Within r²SCAN, monoclinic NaNbO$_2$F$_2$ (P2$_1$/c) is found to have an electrons per atom (filled shells, Nb 4d) of 2.4, a band centre from the valence band top (filled shells, Nb 4d) of -3.35 eV, an electrons per atom (filled shells, O 2p) of 4.8, a band centre from the valence band top (filled shells, O 2p) of -1.72 eV, an electrons per atom (filled shells, F 2p) of 5.6 and a band centre from the valence band top (filled shells, F 2p) of -2.72 eV.
NiRhBi2 (P-3m1) was studied in r²SCAN, where its mean Bader basin volume (Ni) equals 13.7 Å³, its mean Bader basin volume (Rh) equals 19.0 Å³ and its mean Bader basin volume (Bi) equals 24.0 Å³.